Calculated properties

compound  case  method  remark  segregation energy from the film's middle (negative if favorable) [eV per Hf]
a free-standing (-111) film of 6 cation layers cut from monoclinic (P21/c) ZrO2  bare, doped with 1 Hf for Zr per 44 Å² cell, dopants in the second cation layer  r2SCAN+rVV10  this method missed its lab check  -0.007